Computed values

HISS run on CaZnW2O8 in #82 (remark: doubtful: the cell and its end members may not have kept one structure) finished: energy of mixing ΔE_mix (reference states: CaWO4 and ZnWO4, both in space group I41/a) = 35.65 meV atom⁻¹